Simulation summary

Calculations on ScGaAl6N8 [P1] with PET-OMAD-S (machine-learned potential) yield a cell volume per atom of 11.0 Å^3/atom.
With r2SCAN, we obtain for the (100) In3Al2As2Sb3 surface [Imm2] (t_film = 8.9 Å) (remark: doubtful: it includes the strain energy of another functional's geometry) a surface energy per unit area of 0.54 J m-2.
With PBEsol, we obtain for the point defect v_N[0] (next to 3 Nb and 3 V) in Nb2V2CN3 [Imm2] (supercell size: 32 atoms) (remark: doubtful) a DOS near EF (about ±0.4 eV) of 0.441 states/eV per atom.
With LDA+U, we obtain for HfZrTi2O8 [Pm] a cell volume per atom of 18.4 Å^3/atom.